First-principles data

[optB88-vdW] CsTlSe [P4/nmm]: ΔEf = -0.95 eV/atom